ScZr2N3 (#164) was studied in DFT (r2SCAN), where its crystal density equals 6.30 g/cm3, its signed distance to the hull of all other phases (positive above) equals 22 meV per atom, its cohesive energy per atom equals 6.99 eV/atom and its DOS at the Fermi level equals 0.25 per eV per atom.
Within r²SCANh, Cs12Li5AuTa6O24 (#8) is found to have a crystal density of 5.42 g/cm3 and a signed distance to the hull of all other phases (positive above) of 30 meV per atom.
Sr3WO6 (#88) was studied in r²SCAN+U, where its crystal density equals 6.29 g/cm3 and its signed distance to the hull of all other phases (positive above) equals -30 meV per atom.
Within DFT (r2SCAN), MgAs4 (#92) is found to have a crystal density of 4.58 g/cm3 and a cohesive energy per atom of 2.94 eV/atom. In experiments on MgAs4 (P41212), the density is 4.62 g/cm³.
Within DFT (r2SCAN), CsSrSbO3 (#198) is found to have a crystal density of 4.50 g/cm3, a signed distance to the hull of all other phases (positive above) of 71 meV per atom and a cohesive energy per atom of 4.32 eV/atom.
Ti2V2W2MoZn (P4mm) was studied in DFT (LDA), where its crystal density equals 10.49 g/cm3, its signed distance to the hull of all other phases (positive above) equals 47 meV per atom and its DOS at the Fermi level equals 1.08 per eV per atom.
Within optB86b-vdW, Pt3Se4 (#166) is found to have a crystal density of 10.65 g/cm3, a signed distance to the hull of all other phases (positive above) of 11 meV per atom and a DOS at the Fermi level of 0.34 per eV per atom.
NaPdAl4As2 (#166) was studied in DFT (PBEsol), where its crystal density equals 4.06 g/cm3, its signed distance to the hull of all other phases (positive above) equals -7 meV per atom and its DOS at the Fermi level equals 0.11 per eV per atom.
Zr3TiN4 (Pm-3m) was studied in DFT (r2SCAN), where its crystal density equals 6.80 g/cm3, its cohesive energy per atom equals 7.00 eV/atom and its DOS at the Fermi level equals 0.371 per eV per atom.
Within r²SCAN+rVV10, K2Mg3Te4 (#1) is found to have a crystal density of 3.56 g/cm3, a signed distance to the hull of all other phases (positive above) of 12 meV per atom and a cohesive energy per atom of 3.06 eV/atom.
TaIr2 (#141) was studied in DFT (r2SCAN), where its crystal density equals 20.59 g/cm3, its signed distance to the hull of all other phases (positive above) equals -5 meV per atom, its cohesive energy per atom equals 8.09 eV/atom and its DOS at the Fermi level equals 0.38 per eV per atom.
Within DFT (r2SCAN), chalcopyrite CuBTe2 is found to have a crystal density of 6.32 g/cm3, a signed distance to the hull of all other phases (positive above) of 146 meV per atom and a cohesive energy per atom of 3.56 eV/atom.